Simulation summary

formula & symmetry & system & method & remark & result \\
\hline
Co2GeMn & Fm-3m, cubic & [111] axis strained uniaxially by -0.8% & GGA-PBEsol & - & lowest optical phonon at the zone centre (negative if imaginary) 222.6 cm⁻¹ \\
ZrIrCu & Cmcm & - & PET-OMAD-S (machine-learned potential) & without LO-TO splitting & highest zone-center phonon 235 cm-1 \\